DFT results

Q: What does r²SCAN give for NaGeH (P2₁/m, #11)?
A: The electron density of states mass is 0.31 m_e, the effective density of conduction states at 300 K is 4.3e+18 per cm³, the distance to the next conduction band is 1.32 eV, the hole mass is 0.26 m_e, the hole density of states mass is 0.69 m_e and the effective density of valence states at 300 K is 1.4e+19 per cm³.

Q: What does r²SCAN give for Cu₅Pa (F-43m, #216)?
A: The electron density of states mass is 2.8 m_e, the effective density of conduction states at 300 K is 1.2e+20 per cm³, the distance to the next conduction band is 0.00 eV, the hole mass is 1.0 m_e, the hole density of states mass is 3.8 m_e and the effective density of valence states at 300 K is 1.9e+20 per cm³.